Tl₃GdBr₆ [C2, monoclinic] by r2SCAN+rVV10 -> density 5.46 g/cm³, energy above competing phases 73 meV/atom, cohesive energy 3.40 eV/atom
BaSn(AsO₄)₂ [C2/m, monoclinic], (201) surface plane by r2SCAN meta-GGA -> surface energy 0.72 J/m2
HoB [R3̄m, rhombohedral] by r2SCAN+D4 (remark: 4f moments left out; the magnetic order is undecided) -> net magnetic moment 0.04 μB/atom
Zr₅Sb₃Se [P6₃/mcm, hexagonal] by r2SCAN+rVV10 -> net magnetic moment 0.00 μB/atom